formula & space group & method & shear modulus [GPa] & Young's modulus [GPa] \\
\hline
TaW$_{2}$Mo$_{2}$ & I4/mmm & r2SCAN & 136 & 352 \\